Simulation summary

## MoF6 on the bare ruthenium (0001) surface, molecular adsorbate, areal density 0.99 nm⁻²
vdW-DF2 results
remark: at best metastable, as a reacted form is lower in r2SCAN+rVV10
shortest bond from adsorbate Mo to surface Ru: 2.57 Å